1. Ba3 O1 S3 Se1 Si1 in R3m: MACE-MPA-0 (machine-learned potential) C$_{44}$ 15.02 GPa, maximum zone-centre phonon frequency ω$_{max}$ of the modelled cell 849.2 cm-1, energy of mixing ΔE$_{mix}$ (reference states: Ba$_3$SiS$_4$O and Ba$_3$SiSe$_4$O, both in space group R3m) -1.435 meV/atom, Poisson's ratio ν$_H$ in the Hill approximation 0.311, longitudinal wave speed c$_L$ in a polycrystal 3.964 km/s, polycrystalline transverse sound velocity 2.075 km/s
2. MgLaNi$_2$Sb$_2$ (magnesium lanthanum nickel antimonide) in P$\bar{3}$m1: SevenNet-0 (machine-learned potential) C$_{44}$ 24.57 GPa, Poisson's ratio ν$_H$ in the Hill approximation 0.372, longitudinal wave speed c$_L$ in a polycrystal 3.939 km/s, polycrystalline transverse sound velocity 1.779 km/s, Debye temperature from elastic wave velocities 217.9 K
3. ordered Ir$_2$Ge$_{0.5}$Si$_{0.5}$ in P4/mmm: MACE-MPA-0 (machine-learned potential) C$_{44}$ 53.08 GPa, Poisson's ratio ν$_H$ in the Hill approximation 0.348, longitudinal wave speed c$_L$ in a polycrystal 4.695 km/s, polycrystalline transverse sound velocity 2.266 km/s, Debye temperature from elastic wave velocities 303.4 K
4. intermetallic Mg$_2$YAg in F$\bar{4}$3m: HSE06 C$_{44}$ 37.47 GPa, Poisson's ratio ν$_H$ in the Hill approximation 0.290, longitudinal wave speed c$_L$ in a polycrystal 4.335 km/s, polycrystalline transverse sound velocity 2.357 km/s, Debye temperature from elastic wave velocities 277.2 K
5. ordered GaP$_{0.5}$As$_{0.25}$Sb$_{0.25}$ in P3m1: GFN1-xTB (tight binding) C$_{44}$ 23.06 GPa, Poisson's ratio ν$_H$ in the Hill approximation 0.307, Vickers hardness predicted by an empirical model 4.178 GPa, longitudinal wave speed c$_L$ in a polycrystal 4.652 km/s, polycrystalline transverse sound velocity 2.457 km/s, Debye temperature from elastic wave velocities 282.2 K
6. In5AlSb3As3 in P3m1: PBEsol C$_{44}$ 20.75 GPa, Poisson's ratio ν$_H$ in the Hill approximation 0.297, Vickers hardness predicted by an empirical model 3.516 GPa, longitudinal wave speed c$_L$ in a polycrystal 3.853 km/s, polycrystalline transverse sound velocity 2.072 km/s, Debye temperature from elastic wave velocities 220.7 K
7. GaAl3P2Bi2 in R3m: SevenNet-0 (machine-learned potential) C$_{44}$ 16.33 GPa, Poisson's ratio ν$_H$ in the Hill approximation 0.329, longitudinal wave speed c$_L$ in a polycrystal 3.712 km/s, polycrystalline transverse sound velocity 1.875 km/s, Debye temperature from elastic wave velocities 210.1 K
8. intermetallic MgZrRuRh in F$\bar{4}$3m: PBEsol C$_{44}$ 73.71 GPa, free-carrier plasma energy averaged over all directions 5.345 eV, direction-averaged resistivity scaling figure of merit (ρ$_{0λ}$) 9.581 10⁻¹⁶ Ω m², Poisson's ratio ν$_H$ in the Hill approximation 0.306, longitudinal wave speed c$_L$ in a polycrystal 5.616 km/s, polycrystalline transverse sound velocity 2.968 km/s
9. CaSn2 in P-3m1: r2SCAN C$_{44}$ 26.17 GPa, Poisson's ratio ν$_H$ in the Hill approximation 0.277, longitudinal wave speed c$_L$ in a polycrystal 3.707 km/s, polycrystalline transverse sound velocity 2.060 km/s, Debye temperature from elastic wave velocities 218.8 K
10. CuAu-ordered copper indium disulfide: PET-OMAD-S (machine-learned potential) C$_{44}$ 32.19 GPa, Poisson's ratio ν$_H$ in the Hill approximation 0.355, longitudinal wave speed c$_L$ in a polycrystal 4.638 km/s, polycrystalline transverse sound velocity 2.201 km/s, Debye temperature from elastic wave velocities 268.2 K; vs measured: CuInS2 (I-42d): Debye temperature = 264 K (bulk)
11. NbVIr2 in P4/mmm: PET-OMat-S (machine-learned potential) C$_{44}$ 136.8 GPa, Poisson's ratio ν$_H$ in the Hill approximation 0.294, longitudinal wave speed c$_L$ in a polycrystal 5.349 km/s, polycrystalline transverse sound velocity 2.890 km/s, Debye temperature from elastic wave velocities 389.2 K
12. Sc$_2$PbTiO$_6$ (scandium lead titanium oxide) in R3: MACE-MPA-0 (machine-learned potential) C$_{44}$ 45.70 GPa, Poisson's ratio ν$_H$ in the Hill approximation 0.327, longitudinal wave speed c$_L$ in a polycrystal 6.092 km/s, polycrystalline transverse sound velocity 3.090 km/s, Debye temperature from elastic wave velocities 440.3 K
13. intermetallic LaLuScCd$_3$ in I4/mmm: MACE-MPA-0 (machine-learned potential) C$_{44}$ 38.36 GPa, Poisson's ratio ν$_H$ in the Hill approximation 0.312, longitudinal wave speed c$_L$ in a polycrystal 3.391 km/s, polycrystalline transverse sound velocity 1.773 km/s, Debye temperature from elastic wave velocities 200.2 K
14. intermetallic TaIr$_2$Cu in I4/mmm: PET-MAD-S 1.6 (machine-learned potential) C$_{44}$ 129.2 GPa, Poisson's ratio ν$_H$ in the Hill approximation 0.337, longitudinal wave speed c$_L$ in a polycrystal 4.403 km/s, polycrystalline transverse sound velocity 2.182 km/s, Debye temperature from elastic wave velocities 298.4 K
15. CdAt2 in R-3m: PET-MAD-S 1.6+D3(BJ) (machine-learned potential) C$_{44}$ 8.78 GPa, Poisson's ratio ν$_H$ in the Hill approximation 0.284
16. Al2 N1 P1 in P$\bar{4}$m2: PET-OMat-S (machine-learned potential) C$_{44}$ 74.60 GPa, Poisson's ratio ν$_H$ in the Hill approximation 0.281, Vickers hardness predicted by an empirical model 9.300 GPa, longitudinal wave speed c$_L$ in a polycrystal 8.573 km/s, polycrystalline transverse sound velocity 4.735 km/s, Debye temperature from elastic wave velocities 637.6 K